Calculated properties

MgTiRuSn (space group F-43m) | r²SCAN with independent particles and HSE06's gap | theoretical maximum solar cell efficiency for a film 30 nm thick 18.7 %
tetragonal CsAuCl3 perovskite (space group I4/mmm) | r²SCAN+rVV10 with independent particles and HSE06's gap (remark: on HSE06's gap) | theoretical maximum solar cell efficiency for a film 30 nm thick 22.4 % | absorption coefficient at 589 nm 47.70 per μm
KAuI3 (space group C2/m) | r²SCAN+rVV10 with independent particles and HSE06's gap (remark: on HSE06's gap) | theoretical maximum solar cell efficiency for a film 30 nm thick 19.9 % | absorption coefficient at 589 nm 41.01 per μm